DFT (r2SCAN) run on Zn12RuFe3 (Amm2) (remark: not the ground state; doubtful) finished: ΔH_mix relative to RuZn3 (I4/mmm) and FeZn3 (I4/mmm) = -10.24 meV atom⁻¹